Within LAK on r2SCAN geometries, a Ga atom (bonded to 5 O; to 4 O without the defect; 3.12 Å from the defect) at an O vacancy holding two H (charge +2; as one H on metal and a hydroxyl; the missing O was bonded to 2 In, 1 Ga and 1 Zn; nearest metals In at 2.0 Å, In at 2.2 Å, Ga at 2.2 Å, Zn at 2.9 Å and Ga at 3.4 Å) in amorphous mixed oxide of indium, gallium and zinc in the atomic proportions 3:1:2 (remark: such values missed their lab check; a learned potential made the glass) is found to have a nuclear quadrupole coupling constant C_Q of ⁷¹Ga of 24.1 MHz. A Ga atom (with a share of the trapped electrons; neighbours O at 1.83, 1.89 and 1.95 Å; nearest metal In at 2.63 Å; 2.14 Å from the defect) at an O vacancy holding one H (charge -1; as H on metal; the missing O was bonded to 2 In, 1 Ga and 1 Zn; nearest metals In at 2.1 Å, Zn at 2.1 Å, Ga at 2.1 Å, In at 2.2 Å and Zn at 3.3 Å) in amorphous mixed oxide of indium, gallium and zinc in the atomic proportions 2:1:3 was studied in DFT (r2SCAN) (remark: such values missed their lab check; a learned potential made the glass; metals trap two of the electrons, and in HSE06 such forms are almost never as stable as charge +1; includes a lasting rearrangement of the glass; the sign means little, as η is near 1), where its nuclear quadrupole coupling constant C_Q of ⁷¹Ga equals 19.5 MHz and its asymmetry parameter η of the electric field gradient tensor equals 0.88. A Ga atom (neighbours O at 1.88, 1.90, 1.93 and 1.99 Å; H at 1.67 Å; nearest metal Zn at 2.93 Å; 1.67 Å from the defect) at interstitial H (charge -1; as H on metal; nearest metals Ga at 1.7 Å, Ga at 2.0 Å, Zn at 2.9 Å, Ga at 2.9 Å and Ga at 3.4 Å) in low-density a-InGaZnO4 model with ρ = 5.53 g·cm⁻³ was studied in HSE06 on r2SCAN geometries (remark: such values missed their lab check; a learned potential made the glass; usually not the lowest form at this charge; includes a lasting rearrangement of the glass; the sign means little, as η is near 1), where its nuclear quadrupole coupling constant C_Q of ⁷¹Ga equals 13.0 MHz and its asymmetry parameter η of the electric field gradient tensor equals 0.88. Within LAK on r2SCAN geometries, a Ga atom (bonded to 5 O; 3.11 Å from the defect) at an O vacancy (charge +2; the missing O was bonded to 3 In; nearest metals In at 2.1 Å, In at 2.4 Å, In at 2.5 Å, Ga at 3.1 Å and Zn at 3.5 Å) in amorphous mixed oxide of indium, gallium and zinc in the atomic proportions 5:1:3 (remark: such values missed their lab check; a learned potential made the glass) is found to have a nuclear quadrupole coupling constant C_Q of ⁷¹Ga of -11.3 MHz. A Ga atom (bonded to 5 O; 3.12 Å from the defect) at interstitial H (charge +1; as a hydroxyl; nearest metals Zn at 2.4 Å, In at 2.5 Å, In at 2.8 Å, Ga at 2.9 Å and Zn at 2.9 Å) in amorphous mixed oxide of indium, gallium and zinc in the atomic proportions 1:3:2 was studied in HSE06 on r2SCAN geometries (remark: such values missed their lab check; a learned potential made the glass; the sign means little, as η is near 1), where its nuclear quadrupole coupling constant C_Q of ⁷¹Ga equals 12.5 MHz. Within HSE06 on r2SCAN geometries, a Ga atom (with a share of the trapped electrons; neighbours O at 1.87, 1.92 and 2.12 Å; nearest metal In at 2.72 Å; 1.56 Å from the defect) at an O vacancy holding one H (charge -1; as H on metal; the missing O was bonded to 3 In and 1 Ga; nearest metals Ga at 1.6 Å, In at 2.2 Å, In at 2.4 Å, In at 2.5 Å and Ga at 3.4 Å) in amorphous In-Ga-Zn oxide (In:Ga:Zn = 2:1:2) (remark: such values missed their lab check; a learned potential made the glass; it may ionize in a larger cell; metals trap two of the electrons, and in HSE06 such forms are almost never as stable as charge +1; includes a lasting rearrangement of the glass) is found to have a nuclear quadrupole coupling constant C_Q of ⁷¹Ga of 29.7 MHz and an asymmetry parameter η of the electric field gradient tensor of 0.83. Within HSE06 on r2SCAN geometries, a Ga atom (bonded to 5 O; 3.72 Å from the defect) at an O vacancy (charge +2; the missing O was bonded to 1 In and 3 Zn; nearest metals Zn at 2.0 Å, Zn at 2.3 Å, In at 2.4 Å, Zn at 2.6 Å and Zn at 3.3 Å) in amorphous mixed oxide of indium, gallium and zinc in the atomic proportions 1:1:4 (remark: such values missed their lab check; a learned potential made the glass) is found to have a nuclear quadrupole coupling constant C_Q of ⁷¹Ga of -13.5 MHz. A Ga atom (bonded to 4 O; 3.45 Å from the defect) at interstitial H (charge -1; as H on metal; nearest metals Zn at 1.6 Å, In at 2.0 Å, In at 3.3 Å, Ga at 3.4 Å and In at 3.6 Å) in amorphous mixed oxide of indium, gallium and zinc in the atomic proportions 2:2:1 was studied in DFT (r2SCAN) (remark: such values missed their lab check; a learned potential made the glass; usually not the lowest form at this charge; includes a lasting rearrangement of the glass; the sign means little, as η is near 1), where its nuclear quadrupole coupling constant C_Q of ⁷¹Ga equals -17.6 MHz and its asymmetry parameter η of the electric field gradient tensor equals 0.92.